Calculated properties

| compound | space group | method | cell volume per atom [Å³ per atom] |
|---|---|---|---|
| KCr22S36 | P-1 | r2SCAN+U | 20.2 |